DFT results

TPSS gives YSc₂InN₄ in R3̄m a theoretical band gap of 0.75 eV.